Compound  System  Method  Remark  Result
amorphous SiO$_{2}$ surface carrying 4.1 × 10¹⁴ OH/cm²  band of the Si-O stretch of O bonded to two Si (mixed with the O-Si stretch of SiH3 bonded to O; one mode per cell) at the reacting site after the step O-H* + SiH3(NiPr2) → O-SiH3* + HNiPr2, 1.5 nm² cell  r²SCAN+rVV10  such values missed their lab check in r2SCAN+rVV10; one small patch, and a learned potential made the glass; the product may have lower forms  harmonic vibrational frequency 1121 cm-1; ν̃_harm with H replaced by ²H 1111 cm-1
silicon-I  In–C defect pair ($\mathrm{In_{Si}}$–$\mathrm{C_{Si}}$), charge -1, C3v symmetry, local vibrational mode: the 2nd highest of 2  RPBE at r²SCAN's lattice  -  vibrational wavenumber in the harmonic approximation using a cell with 64 sites and a single k point 533 cm-1